Simulation summary

compound & space group & case & method & remark & result \\
\hline
NiRe2O8 & P-3m1 & +3% biaxial strain in the (0001) plane, other dimensions held & PBEsol+DMFT & - & highest long-lived on-site d-electron moment in the paramagnetic (PM) phase 1.841 μB; maximum instantaneous local moment of a d shell 1.895 μB \\
CaPd3Si6Sr2 & C2/m, monoclinic & - & GGA-PBEsol & - & formation enthalpy -0.6 eV per atom \\
ordered Cd0.75Zn0.25S0.5Te0.5 & R3m, rhombohedral & - & HSE06 hybrid DFT & - & calculated band gap E_g 1.0 eV \\
Au3SbSe4 & P-43m, cubic & - & DFT-LDA & - & V/N 22 Å^3/atom \\
Ge2S2Se4Te & C2, monoclinic & uniaxial [010] strain of -2% & HLE17 & - & calculated direct gap E_g,dir 0.805 eV \\
ordered CdPbAs0.5PSb0.5 & C2, monoclinic & - & revTPSS & doubtful: it includes the strain energy of another functional's geometry & formation enthalpy 0.2 eV per atom \\
B3NP2 & Imm2, orthorhombic & - & PET-OMAD-S (machine-learned potential) & - & θ_D from elastic constants 1125 K \\
As2AuBa2Cu & Amm2, orthorhombic & - & GGA-PBEsol & - & density of states within about 0.4 eV of the Fermi energy 0.202 states/eV per atom \\
Ba2Sr2Ag4Sb3As & Cm & - & r2SCAN meta-GGA & doubtful: the gap is so narrow that the bands may be inverted & m_h* (harmonic average over directions) 0.081 m_0 \\
Ag2CuMg & I4/mmm, tetragonal & - & LDA (VWN) & - & density of states within about 0.2 eV of the Fermi energy 0.297 states/eV per atom; mean Fermi speed 12.07 10⁵ m/s \\
CaTiN2 & I-42d & on the lattice of CaSnN2 & r2SCAN meta-GGA & doubtful: two programs disagree under PBEsol & optical anisotropy Δn (n_e − n_o) -0.095 \\
AuGaO2 & R-3m, rhombohedral & at a pressure of 20 GPa & r²SCAN-L & - & calculated direct gap E_g,dir 2.084 eV \\